| crystal | theory | energy relative to the unstrained binaries [meV per cation] |
|---|---|---|
| O in Al12Ga36N48 | HSE (32% exact exchange) | 6 |
| Al38Ga8In2N48 doped with selenium and strained to +0.6% | HSE (32% exact exchange) | 28 |